- K2CdO2 in #60: r2SCAN with independent particles and HSE06's gap, at 589 nm optical birefringence at λ = 589 nm (provided ħω is below the direct bandgap) 0.130, sub-direct-gap refractive index n(589 nm) 1.89
- BaGe(AsO4)2 in #12: r2SCAN with independent particles and HSE06's gap, at 589 nm optical birefringence at λ = 589 nm (provided ħω is below the direct bandgap) 0.050, sub-direct-gap refractive index n(589 nm) 1.77
- GaAl2AsS3 in Pmm2: r2SCAN+rVV10 with independent particles and HSE06's gap, at 589 nm optical birefringence at λ = 589 nm (provided ħω is below the direct bandgap) 0.031, sub-direct-gap refractive index n(589 nm) 2.50
- ZnP2S3 in #143: r2SCAN+rVV10 with independent particles and HSE06's gap, at 589 nm optical birefringence at λ = 589 nm (provided ħω is below the direct bandgap) 0.296, sub-direct-gap refractive index n(589 nm) 2.48
- Sn2O3 in #14: r2SCAN with independent particles and HSE06's gap, at 589 nm optical birefringence at λ = 589 nm (provided ħω is below the direct bandgap) 0.092, sub-direct-gap refractive index n(589 nm) 2.33
- ScOBr in Pmmn: r2SCAN with independent particles and HSE06's gap, at 589 nm optical birefringence at λ = 589 nm (provided ħω is below the direct bandgap) 0.185, sub-direct-gap refractive index n(589 nm) 1.95
- Ca4AsCl5 in #166: r2SCAN with independent particles and HSE06's gap, at 589 nm optical birefringence at λ = 589 nm (provided ħω is below the direct bandgap) 0.017, sub-direct-gap refractive index n(589 nm) 2.00
- HgZnGeS4 in #82: r2SCAN with independent particles and HSE06's gap, at 589 nm optical birefringence at λ = 589 nm (provided ħω is below the direct bandgap) 0.058, sub-direct-gap refractive index n(589 nm) 2.58